Compound	System	Theory	Remark	Result
Si-site Mo at the symmetric tilt grain boundary with (112) boundary plane and [1-10] tilt axis in C11b MoSi2	areal concentration: one antisite defect in every 0.82 nm²	RPBE	not checked against measurements	Rice-Wang change in the work of separation per antisite atom (negative if embrittling) (antisite atom at its most stable site on either fracture surface) 0.18 eV
Cu substituting for Al at the metastable form of the coincidence interface of Al-terminated θ-CuAl2(001) with N-terminated WC-type TaN(0001)	Γ = 1/1.08 nm⁻² (antisite atoms), 3:15 surface-cell registry, azimuthal rotation 15°, TaN strained 0.1% and -3.7%	r²SCAN	this method missed its lab check; an idealized interface, with no sites tried inside the TaN; the clean interface may be only metastable; a lower structure may exist; the fracture surfaces are metastable; a lower, rearranged form isn't counted; the conductor would break within itself first	Rice-Wang change in the work of separation per antisite atom (negative if embrittling) (antisite atom on the CuAl2 fracture surface) 0.12 eV; change in the work of separation per area (antisite atom on the CuAl2 fracture surface) 0.02 J/m²
Rh on the Al site at the coincidence interface between RhAl(110) and O-terminated α-quartz SiO2(0001)	Γ = 1/1.25 nm⁻² (antisite atoms), 10:6 surface-cell registry, azimuthal rotation 0°, SiO2 strained 0.9% and -1.1%	PBEsol	the same calculation in r2SCAN missed its lab check; an idealized interface, with no sites tried inside the SiO2; the partner has distorted; the conductor would break within itself first; the fracture surfaces are metastable; the bare oxygen-rich face may have a lower form	Rice-Wang change in the work of separation per antisite atom (negative if embrittling) (antisite atom on the RhAl fracture surface) -1.68 eV
Si substituting for Co at the coincidence interface of Si-terminated CoSi2(111) with Ta-terminated WC-type TaN(0001)	Γ = 1/0.86 nm⁻² (antisite atoms), 7:12 surface-cell registry, azimuthal rotation 10.9°, TaN strained -2.2% and -2.2%	RPBE	the same calculation in r2SCAN missed its lab check; an idealized interface, with no sites tried inside the TaN; the conductor would break within itself first	Rice-Wang change in the work of separation per antisite atom (negative if embrittling) (antisite atom on the CoSi2 fracture surface) -0.78 eV
Ti-site Si at the (113) twin boundary in the C54 phase of TiSi2	one antisite atom per 0.72 nm², with a the shortest axis and c the longest	RPBE	not checked against measurements; the fracture surfaces are metastable	Rice-Wang change in the work of separation per antisite atom (negative if embrittling) (antisite atom left where the cleavage finds it) -0.43 eV
Si substituting for W at the coincidence interface of tetragonal WSi2(110) with Si-terminated 3C-SiC(111)	Γ = 1/0.71 nm⁻² (antisite atoms), 4:9 surface-cell registry, azimuthal rotation 0.2°, SiC strained -1.7% and -2.5%	RPBE	the same calculation in r2SCAN missed its lab check; an idealized interface, with no sites tried inside the SiC	Rice-Wang change in the work of separation per antisite atom (negative if embrittling) (antisite atom on the WSi2 fracture surface) -1.59 eV
Ru substituting for Al at the Σ7 (321)[-111] symmetric tilt grain boundary in CsCl-type RuAl	areal concentration: one antisite defect in every 1.00 nm²	PBEsol	not checked against measurements	Rice-Wang change in the work of separation per antisite atom (negative if embrittling) (antisite atom left where the cleavage finds it) 0.56 eV
NiAl (CsCl prototype), Σ5 (210)[001] symmetric tilt GB, Ni on Al site	areal concentration: one antisite defect in every 0.73 nm²	PBEsol	not checked against measurements	Rice-Wang change in the work of separation per antisite atom (negative if embrittling) (antisite atom left where the cleavage finds it) 0.73 eV
Al substituting for Ru at the metastable form of the coincidence interface of RuAl(110) with O-terminated α-quartz SiO2(0001)	Γ = 1/1.26 nm⁻² (antisite atoms), 10:6 surface-cell registry, azimuthal rotation 0°, SiO2 strained 1.1% and -1%	PBEsol	the same calculation in r2SCAN missed its lab check; an idealized interface, with no sites tried inside the SiO2; the partner has distorted; the clean interface may be only metastable; the interface was relaxed in a higher electronic state; the conductor would break within itself first; the fracture surfaces are metastable; the bare oxygen-rich face may have a lower form	Rice-Wang change in the work of separation per antisite atom (negative if embrittling) (antisite atom on the RuAl fracture surface) 0.61 eV
Si substituting for Ti at the coincidence interface of C54 TiSi2(001) with Ta-terminated WC-type TaN(0001)	1 antisite per 1.38 nm², 7:19 surface-cell coincidence, twist 4.2°, TaN strain -1.2% and -1.8%, axes set so that a < b < c	RPBE	the same calculation in r2SCAN missed its lab check; an idealized interface, with no sites tried inside the TaN; the conductor would break within itself first	Rice-Wang change in the work of separation per antisite atom (negative if embrittling) (antisite atom on the TaN fracture surface) -0.65 eV
Ni-for-Si substitution at the (101) twin interface in MnP-type NiSi	areal concentration: one antisite defect in every 1.01 nm²	r²SCAN	not checked against measurements; the fracture surfaces are metastable	Rice-Wang change in the work of separation per antisite atom (negative if embrittling) (antisite atom left where the cleavage finds it) -0.35 eV; change in the work of separation per area (antisite atom left where the cleavage finds it) -0.06 J/m²; free-surface segregation energy from a substitutional site in bulk NiSi (negative if bound) (antisite atom left where the cleavage finds it) -0.63 eV
Ni substituting for Al at the metastable form of the coincidence interface of NiAl(110) with N-terminated wurtzite AlN(000-1)	one antisite atom per 0.93 nm², matched at 8:11 surface cells, rotated by 12.4°, AlN strained by 3.7% and -2.7%	r²SCAN	this method missed its lab check; an idealized interface, with no sites tried inside the AlN; the clean interface may be only metastable; the conductor would break within itself first; the fracture surfaces are metastable	Rice-Wang change in the work of separation per antisite atom (negative if embrittling) (antisite atom on the NiAl fracture surface) 0.23 eV; change in the work of separation per area (antisite atom on the NiAl fracture surface) 0.04 J/m²
Si substituting for Co at the coincidence interface of Si-terminated CoSi2(111) with β-Si3N4(0001)	Γ = 1/0.49 nm⁻² (antisite atoms), 4:1 surface-cell registry, azimuthal rotation 0°, Si3N4 strained -1.2% and -1.2%	RPBE	the same calculation in r2SCAN missed its lab check; an idealized interface, with no sites tried inside the Si3N4; the fracture surfaces are metastable	Rice-Wang change in the work of separation per antisite atom (negative if embrittling) (antisite atom on the CoSi2 fracture surface) -0.32 eV
Sc substituting for Al at the coincidence interface of Al3Sc(111) with two sheets of graphene	Γ_antisite = 1/(0.87 nm²), surface cells 3:16, twist θ = 30°, graphene strain ε = 1.8% and 1.8%	r2SCAN+rVV10	the same calculation in r2SCAN missed its lab check; an idealized interface, with no sites tried inside the graphene	Rice-Wang change in the work of separation per antisite atom (negative if embrittling) (antisite atom on the graphene fracture surface) 4.02 eV; change in the work of separation per area (antisite atom on the graphene fracture surface) 0.74 J/m²
Sc substituting for Al at the metastable form of the coincidence interface of Al3Sc(111) with N-terminated wurtzite AlN(000-1)	Γ = 1/1.16 nm⁻² (antisite atoms), 4:13 surface-cell registry, azimuthal rotation 13.9°, AlN strained 3.2% and 3.2%	r²SCAN	this method missed its lab check; an idealized interface, with no sites tried inside the AlN; the clean interface may be only metastable; the fracture surfaces are metastable; a lower, rearranged form isn't counted; the conductor would break within itself first	Rice-Wang change in the work of separation per antisite atom (negative if embrittling) (antisite atom on the Al3Sc fracture surface) 0.25 eV; change in the work of separation per area (antisite atom on the Al3Sc fracture surface) 0.03 J/m²
Rh→Al substitution (Rh in place of Al) at the Σ3 (111)[1-10] symmetric tilt GB in CsCl-structure RhAl	areal concentration: one antisite defect in every 0.61 nm²	PBEsol	not checked against measurements; the fracture surfaces are metastable	Rice-Wang change in the work of separation per antisite atom (negative if embrittling) (antisite atom at its most stable site on either fracture surface) -0.55 eV